DFT results

compound, space group, method, remark, enthalpy of formation [eV/atom]
ZrNbV2N4, Pmm2, SCAN, doubtful: it includes the strain energy of another functional's geometry, -1.3
trigonal WPt2S2Se4, "P3m1, no. 156", HSE06, doubtful: it includes the strain energy of another functional's geometry, -0.4